At the PBEsol level, the (11-20) surface of HgZnSe2 [P3m1] (4.1 Å film) shows a CBM depth below vacuum of 3.82 eV.
According to PBE+D4, the (110) surface of zinc-blende GaP [F-43m] (7.7 Å film) has a CBM depth below vacuum of 4.04 eV. When it is measured, the electron affinity is 3.45 eV (single crystal, (110) face, cleaved surface, approximate preliminary value, photoemission).
At the r2SCAN level, the (11-20) facet of C3Ge5Si2 [R3m] (t_film = 6.9 Å) shows a CBM depth below vacuum of 4.41 eV.
At the PBE level, the (11-20) surface of wurtzite InSb [P63mc] (4.7 Å film) shows a CBM depth below vacuum of 3.59 eV. Measurements on InSb (cubic, F-43m) find an electron affinity of 4.59 eV.
According to HSE06@PBE, the (11-20) facet of 2H-silicon carbide (slab thickness 7.7 Å, H-passivated) has a CBM depth below vacuum of 1.73 eV.
At the HSE06 level, the (0001) surface of alpha-quartz GeO2 [P3121] (13.3 Å film) shows a CBM depth below vacuum of 4.49 eV.
According to PBE+D3(BJ), a free-standing 2D crystal of GaSb3Se2Te4 [Cm] (1L) (remark: doubtful) has a CBM depth below vacuum of 4.55 eV.
According to PBE+D3(BJ), a free-standing 2D crystal of rhombohedral bismuth(III) selenide [R-3m] (2-layer slab) has a CBM depth below vacuum of 5.08 eV.